Compound & Symmetry & Functional & Calculated least direct gap [eV] \\
\hline
AsCeFO$_{4}$ & Pnma & DFT-r2SCAN & 1.85 \\
NiO$_{4}$PRb & R$\bar{3}$ & DFT-HSE06 & 5.39 \\